Calculated properties

compound, space group, method, shear modulus [GPa], E-modulus [GPa]
OsSiTe, Pmn21, r2SCAN+rVV10, 110, 267
Nb3Al2C2, "P63/mmc, hexagonal", r2SCAN, 88, 226
CsRh4Ge3, "P4/mmm, tetragonal", PBEsol, 32, 81
Cs2LiAlAs2, "Ibam, orthorhombic", r2SCAN, 14, 35
K3In2AlTe6, "I4/mcm, tetragonal", r2SCAN+rVV10, 14, 36
NaLiSi10O21, "P-1, triclinic", r2SCAN+rVV10, 33, 76
La3Y2Al3O12, "Ia-3d, cubic", r2SCAN, 70, 181
NaMo2(PO4)3, "R-3c, rhombohedral", r2SCAN+rVV10, 50, 132